Computed values

* a-HfO2 slab with 6.7 surface OH per nm², reaction [C6H5S]* + HfCl4 → Cl* + [C6H5S]HfCl3 at a full inhibitor layer of benzenethiol (bound by PhSH + OH* → C6H5S* + H2O; 4.2 per nm²), less one molecule per cell,, A = 1.19 nm² per cell: ωB97M-V//r²SCAN+rVV10 (remark: not checked against measurements; in the adsorbed product the ligand only bridges to the surface; one patch of a glass that a learned potential made) reaction energy (from the separated reactants to the adsorbed products) -0.99 eV
* 2H-WSe2 (P63/mmc) with Nb on 3.12% of the W sites (5.0×10²⁰ cm⁻³), bulk layered crystal, periodic array of neutral dopants, at the undoped r2SCAN+rVV10 lattice, site symmetry -6m2: r²SCAN+rVV10 (remark: not checked against measurements) mean nearest-neighbor distance of Nb 2.570 Å, displacement of Nb from the lattice site 0.00 Å, mean nearest-neighbor distance of the replaced atom in the undoped host 2.533 Å
* 0.25 ML O(fcc)/Ir(111)-(2×2), Cl atom (bonded to Si; one of 5 alike) of intact adsorbed Si2Cl6, adsorbed at a surface density of 0.98 × 10¹⁴ per cm²: r²SCAN ΔSCF on r²SCAN+rVV10 geometries (remark: its lab check passed, but had no case like this; at best metastable, as a reacted form is lower; a charge-transfer final state, so the main line may lie higher) core-level Cl 2p3/2 binding energy (from the Fermi level, calibrated to one measured line) 199.87 eV
* a-InGaZnO4 slab with 6.9 surface OH per nm², reaction [C6H6N]* + MoO2Cl2 → Cl* + [C6H6N]MoO2Cl at a full inhibitor layer of aniline (bound by aniline + OH* → C6H6N* + H2O; 4.3 per nm²), less one molecule per cell,, A = 1.16 nm² per cell: optB88-vdW//r²SCAN+rVV10 (remark: not checked against measurements; in the adsorbed product the ligand only bridges to the surface; one patch of a glass that a learned potential made; the slab has a lower form) reaction energy (from the separated reactants to the adsorbed products) -0.46 eV
* N at the position of one O atom in amorphous ZrO2 between Pt(111) electrodes, interface 1, 1.0 Å from the electrode's outermost plane, site bonded to 1 Pt and 3 Zr, 9.9×10¹³ /cm²: r²SCAN (remark: one site in one model; the defect moves or rebonds away from this site) number of Bader electrons that the electrode gains from the defect 0.07, length of the N atom's shortest bond, to Pt 1.96 Å, Bader charge of the N atom -0.91 e
* amorphous In-Ga-Zn oxide (In:Ga:Zn = 4:1:1), O atom (bonded to 3 In and 1 Zn; 3.83 Å from the defect) at an O vacancy (charge 0; the missing O was bonded to 3 In and 1 Zn; nearest metals Zn at 1.9 Å, In at 2.0 Å, In at 2.1 Å, In at 2.3 Å and In at 3.7 Å): HSE06 on r²SCAN geometries (remark: such values missed their lab check; a learned potential made the glass; it may ionize in a larger cell) quadrupole coupling C_Q of ¹⁷O -3.04 MHz
* surface reaction CH3CHC(O)CHCHCHCH(ads) + O(ads) → CH3CHC(O)CHCHCHC(ads) + OH(ads) on Rh(111): r²SCAN+rVV10//rev-vdW-DF2 (remark: the same calculation in rev-vdW-DF2 missed its lab check; the slab's lower magnetic state isn't used) activation barrier from the separately adsorbed reactants 1.35 eV
* amorphous In-Ga-Zn-O (In:Ga:Zn = 1:3:2), O atom (neighbours Ga at 1.92 Å (which has 4 O), Ga at 1.92 Å (3 O), Zn at 2.00 Å (4 O), Zn at 2.03 Å (5 O); 2.89 Å from the defect) at an O vacancy (charge +1; the missing O was bonded to 1 In, 1 Ga and 1 Zn; nearest metals Zn at 1.7 Å, Ga at 1.9 Å, In at 2.6 Å, Ga at 3.0 Å and Ga at 3.0 Å): LAK on r²SCAN geometries (remark: a learned potential made the glass; this form is never the stable one in HSE06) net s spin on the atom (in its PAW sphere) 0.005 electrons, net p spin on the atom (in its PAW sphere) 0.050 electrons
* a Ga dangling bond (backed by three N) near the interface of Si3N4 on the polar faces of Al0.25Ga0.75N, 0.6 Å into the Al0.25Ga0.75N from interface 1, the metal face, (0001), of Al0.25Ga0.75N against Si3N4, total charge 0, reaction: Ga-H + H′2 → Ga-H′ + HH′: HSE06 + transition-state theory with a kT/h prefactor (remark: one path at one site in one model; the bonds that change differ from those named; not checked against measurements) log10 of the zero-point-corrected forward rate per second (at 125 °C) 1.2, log10 of the zero-point-corrected forward rate per second (at 400 °C) 6.2, log10 of the zero-point-corrected reverse rate per second (at 125 °C) 1.2, log10 of the zero-point-corrected reverse rate per second (at 400 °C) 6.2
* nickel monosilicide (Pnma, orthorhombic), randomly placed C atoms on Si sites, 6% of Si sites, equivalent to 3.1 per 100 total lattice sites, no thermal vibrations, isotropic average: LDA + Kubo-Greenwood on PBEsol geometries (remark: not checked against measurements) residual resistivity 24.9 μΩ cm, residual resistivity per defect concentration 8.0 μΩ cm per % of sites
* tetragonal (P42/nmc) Hf0.25Zr0.75O2 with Ce on 3.12% of the cation sites, stress-free, one quasi-random Zr24Hf7CeO64 cell: r²SCAN+rVV10 (remark: not checked against measurements) calculated band gap (counting any defect levels) 2.80 eV
* amorphous In-Ga-Zn-O (In:Ga:Zn = 1:3:6), O atom (bonded to 2 Ga and 2 Zn; 3.70 Å from the defect) at interstitial H (charge -1; as a hydroxyl; nearest metals Zn at 2.4 Å, Ga at 2.4 Å, Zn at 2.6 Å, Ga at 2.9 Å and Zn at 3.2 Å): r²SCAN (remark: such values missed their lab check; a learned potential made the glass; it may ionize in a larger cell; metals trap two of the electrons, and in HSE06 such forms are almost never as stable as charge +1; the sign means little, as η is near 1) quadrupole coupling C_Q of ¹⁷O -2.50 MHz, field-gradient asymmetry η 0.92
* bare, unpassivated (110) RuAl, W atom (in Cl3W; bonded to 3 Cl, and to 2 Ru and 2 Al of the surface) of reacted WCl5 (split into Cl3W (on Al and Ru) and 2 × Cl (on Al and Ru)), adsorbed at a surface density of 1.00 × 10¹⁴ per cm²: r²SCAN+rVV10 (remark: other products may be lower) height above the adsorbate-free surface's top heavy atom 2.1 Å
* Ta((CH3)3CN)(N(CH3)2)2(NH3) adsorbed on N-terminated ε-TaN(10-11): rev-vdW-DF2 longest C-N bond length within the adsorbate 1.49 Å
* H-doped ZnO (P63mc, 2.08% of O sites substituted, 8.8×10²⁰ cm⁻³), neutral dopants in a periodic supercell, lattice constants fixed at the undoped r2SCAN values, 3m site symmetry, without SOC: HSE06 on r²SCAN geometries (remark: not checked against measurements) calculated band gap of the undoped host 2.513 eV
* unsupported 10-cation-layer (101) slab cleaved from ferroelectric o-ZrO2 (Pca21), polar along c, both faces bare and identified by their as-cleaved polarity: r²SCAN+rVV10 (remark: not checked against measurements; the film left that phase as it relaxed, and what it became depends on the search) mean bond length of O bound to 2 cations (at the polarization's negative face) 2.01 Å, mean Bader charge of O bound to 2 cations (at the polarization's negative face) -1.26 e, mean bond length of O bound to 3 cations (at the polarization's negative face) 2.12 Å, mean Bader charge of O bound to 3 cations (at the polarization's negative face) -1.32 e
* niobium disilicide(10-10) surface (P6_422, hexagonal), outer planes as cut: Nb/Si2/Si/Nb2 at depths of 0.0/0.7/1.3/2.1 Å: rev-vdW-DF2 (remark: not checked against measurements) work function 3.87 eV; vs experimental value: NbSi2 (P6222): work function = 4.18 eV (298 K)
* dicobalt hexacarbonyl tert-butylacetylene adsorbed on β-Si3N4(0001) with 6.0 NH2 and 6.0 NH per nm², intact molecule, surface coverage 0.67 nm^-2: r²SCAN+rVV10 deformation energy of the surface 0.03 eV, deformation energy of the adsorbate 0.01 eV, interaction energy of the deformed adsorbate and surface -0.92 eV, nonlocal dispersion term of the adsorption energy -0.60 eV
* the reactant complex of the gas-phase abstraction Ru(CH2CHCHCH2)(PhEt) + Cl → Ru(cyclo[C(CHCH3)CHCHCHCHCH])(CH2CHCHCH2) + HCl, doublet; PhEt: ethylbenzene: ωB97X-D3(BJ) entropy at 298 K and 1 bar relative to the separated reactants -96.0 J/(mol K), Ru-Cl distance (additional bond between the two reactants) 2.32 Å, Ru-Cl Mayer bond order (additional bond between the two reactants) 0.78, total Hirshfeld charge on the first reactant's atoms 0.37 e, net spin population on the first reactant's atoms 0.94
* the aqueous cleavage of the Si-N bond of SiH2(NH2)-NHSiH3 (a cluster model of hydrogen-rich nitride or polysilazane) by HF2⁻, 3 further explicit waters, etchant at 1 mol/L, associative path: ωB97M-V/C-PCM//B3LYP-D4 (remark: this method missed its lab check; probably overstates the barrier, as another protonated group would leave first; ωB97M-V's Si-N barriers are far below those from measured etch rates) Gibbs energy barrier at 25 °C (largest rise from the reactants or any minimum reached first) 51.1 kJ/mol, log10 of the Eyring rate per bond in s⁻¹ (25 °C, 1 mol/L of etchant) 3.8
* amorphous In-Zn oxide (In:Zn = 1:3), Zn atom (bonded to 4 O; 3.08 Å from the defect) at an O vacancy holding one H (charge +1; as H on metal; the missing O was bonded to 1 In and 3 Zn; nearest metals Zn at 1.9 Å, Zn at 2.0 Å, In at 2.3 Å, Zn at 2.4 Å and Zn at 3.1 Å): LAK on r²SCAN geometries (remark: such values missed their lab check; a learned potential made the glass) quadrupole coupling C_Q of ⁶⁷Zn 11.9 MHz
* gaseous AlHBr2: PBE0-D3(BJ) dipole moment 0.86 D, HOMO energy -8.63 eV, calculated HOMO-LUMO gap 6.99 eV, zero-point energy 23.9 kJ/mol, standard entropy at 298 K 311 J/(mol K), harmonic wavenumber of the strongest infrared band 631 cm-1
* short-circuited W(110)/Pca2_1-ZrO2(001)/W(110) heterostructure, abrupt single-domain model, 4 cation planes across the film, bcc W lattice-matched to the film by strain, cubic fluorite as the polarization reference: r²SCAN+rVV10 (remark: not checked against measurements) lower principal strain of the electrode to fit the film (positive if tensile) 0.8 %, higher principal strain of the electrode to fit the film (positive if tensile) 2.6 %
* post-reactive complex for WF6 + Al(CH3)3 → W(CH3)F5 + Al(CH3)2F (ligand exchange, gas phase), multiplicity = 1: r²SCAN-D4//ωB97X-D3(BJ) (remark: not checked against measurements) enthalpy at 298 K relative to the separated reactants -136.1 kJ/mol